r²SCAN predicts that the (0001) surface of Na₂Hg₃In [P-6m2, no. 187] (remark: on the Hg side of (0001), C nearest to Hg, O to Hg and Na) has a r2SCAN E_act for surface dissociation of CO₂ (gas-phase initial state) of 3.05 eV, a r2SCAN E_act for CO₂_ads dissociation of 3.14 eV, a r2SCAN TS energy for CO₂ dissociation relative to the gas-phase molecule and clean surface of 3.05 eV and a r2SCAN final-state (FS) energy of CO₂ split into neighbouring adsorbates of 2.92 eV.